Computed values

r2SCAN molecular dynamics predicts that the recoil ejection of GeCl from the surface of Si0.5Ge0.5(100)-(2×1), with one H on each dimer atom, then modified (H replaced by Cl: 6.5 per nm²) (kick along the outward normal to the group GeCl as a whole, which has 3 Ge-Si bonds to the surface and whose Ge lies 2.09 Å below the highest atom, 1.22 nm² cell at 0 K) (remark: not checked against measurements) has an outward kinetic energy left to the GeCl once it has escaped (estimated after a recoil of 7.902 eV) of 0.06 eV.